Calculated properties

| Formula | Space group | Case | Method | Calculated smallest direct gap [eV] | experiment |
|---|---|---|---|---|---|
| Al$_3$B$_5$N$_8$ | Pmm2 | - | HSE06@PBE | 4.144 | - |
| W$_2$SSe$_3$ | C2/m | under +4.5% shear between [010] and [100] | rev-vdW-DF2 | 1.283 | - |
| Bi2Sb2Te3Se3 | - | sheet, +0.8% biaxial strain in its plane | r²SCAN+D3(BJ) | 0.939 | - |
| BaTiO3 | Amm2 | - | DFT-PBEsol | 2.878 | BaTiO3 (tetragonal, P4mm): smallest direct gap = 3.13 eV (single crystal, 298 K, from k^2 extrapolation, optical absorption edge) |